Calculated properties

tetragonal Ag-Ni-Co compound AgNi₂Co₃ (space group P4/mmm)
functional: MACE-MPA-0 (machine-learned potential)
E_f: 0.20 eV/atom

cubic Zr-Au-Cu-Al compound ZrAuCuAl (space group F4̄3m)
functional: HSE06
E_f: -0.48 eV/atom